## Pb2CGe (R3m, #160)
GGA-PBE results
unit cell dimension a: 4.122 Å
lattice constant c: 21.27 Å
crystal density: 7.942 g/cm³
average nearest-neighbor distance ⟨d_NN⟩: 2.448 Å
shortest interatomic contact: 2.307 Å

## InGa3Se4 (P3m1)
PBE+D3(BJ) results
unit cell dimension a: 3.831 Å
lattice constant c: 16.18 Å